crystal; system; theory; remark; stable charge across the gap of GaAs [e]
an O vacancy with added 2 F near the interface of Al2O3 on As-terminated GaAs(001); 1.8 Å into the amorphous Al2O3 from interface 1, the upper As-terminated (001) face of GaAs against Al2O3; hybrid DFT (HSE06); "one site in one model; shallow levels aren't counted"; 0.00
interfacial As dangling bond backed by three Ga, with F added, in HfO2/GaAs(110); 0.9 Å beneath interface 1 in GaAs, upper (110) GaAs–HfO2 interface; TASK; "one site in one model; shallow levels aren't counted; a lower structure may be missing; the passivant doesn't stay bonded at the defect; the defect moves or rebonds away from this site"; -2